First-principles data

| compound | case | functional | remark | result |
|---|---|---|---|---|
| Si–C bond hydrolysis of the low-k SiCOH model cluster SiF3-CH3 in liquid water | no further explicit waters, etchant at 1 mol/L, direct path with no adduct | PBE0-D3(BJ)/SMD//B3LYP-D4 | this method missed its lab check | Gibbs free energy of the reactant complex relative to the separated reactants at 25 °C 13.1 kJ mol⁻¹; Gibbs energy of the transition state relative to the separated reactants (Si-O forms, Si-C breaks and H transfer, 25 °C) 187.2 kJ/mol; relative Gibbs energy of the post-reaction complex (25 °C, separated reactants as zero) -55.1 kJ mol⁻¹ |
| wet-etch step in which HF in water breaks the Ge-Sn bond of the GeSn cluster model Ge(OH)3-SnH3 | microsolvated by 3 extra waters, 1 mol/L etchant, associative route | LC-ωPBE-D3(BJ)/SMD//B3LYP-D4 | this method missed its lab check | Gibbs free energy of the reactant complex relative to the separated reactants at 25 °C 21.2 kJ mol⁻¹; first transition-state free energy referenced to the reactants at infinite separation (germanium–fluorine bond formation, 25 °C) 61.0 kJ mol⁻¹; relative Gibbs energy of intermediate 1 (adduct, 25 °C, separated reactants = 0) 53.7 kJ mol⁻¹; G(INT2) − G(separated reactants) at 25 °C (bond broken, new group on the center) 139.8 kJ mol⁻¹; free energy of the third activated complex (H transfer) relative to the sum of the individual reactant free energies at 25 °C 141.7 kJ mol⁻¹; relative Gibbs energy of the post-reaction complex (25 °C, separated reactants as zero) 34.2 kJ mol⁻¹ |
| Si-N cleavage reaction in the SiN_x wet etch by aqueous HCl (model cluster Si(OH)3-NH2) | with 3 extra water molecules treated explicitly, 1 mol L⁻¹ preassembled etchant, via an associative pathway | ωB97M-V/SMD//B3LYP-D4 | this method missed its lab check | Gibbs free energy of the reactant complex relative to the separated reactants at 25 °C -26.2 kJ mol⁻¹; first transition-state free energy referenced to the reactants at infinite separation (silicon–chlorine bond formation, 25 °C) -3.5 kJ mol⁻¹; Gibbs free energy change for forming the intermediate adduct from the separated reactants at 25 °C -12.2 kJ mol⁻¹; relative free energy of TS2 at 25 °C (Si-N cleavage, separated reactants taken as zero) 17.3 kJ mol⁻¹; relative Gibbs energy of the post-reaction complex (25 °C, separated reactants as zero) -7.4 kJ mol⁻¹ |
| wet-chemical oxidation of the Ge-Ge bond in a GeH(OH)2-GeH3 cluster representing germanium by aqueous HO2⁻ | 3 additional explicit water molecules, 1 M etchant, stepwise oxidation | r2SCAN-D4/SMD//B3LYP-D4 | this method missed its lab check | Gibbs free energy of the reactant complex relative to the separated reactants at 25 °C 1.4 kJ mol⁻¹; first transition-state free energy referenced to the reactants at infinite separation (germanium–oxygen bond formation, 25 °C) 24.6 kJ mol⁻¹; Gibbs free energy change for forming the intermediate adduct from the separated reactants at 25 °C 12.4 kJ mol⁻¹; Gibbs free energy of TS2 (Ge–O formation, Ge–Ge and O–O cleavage, H transfer) relative to the separated reactants at 25 °C 34.6 kJ mol⁻¹; relative Gibbs energy of the post-reaction complex (25 °C, separated reactants as zero) -368.5 kJ mol⁻¹ |